Task: estimate the r²SCAN, harmonic result for LiPtH2 (space group #123) (element: H).
Answer: single-axis r.m.s. atomic displacement √⟨u²⟩ of H at T = 298 K (r2SCAN meta-GGA) 0.173 angstrom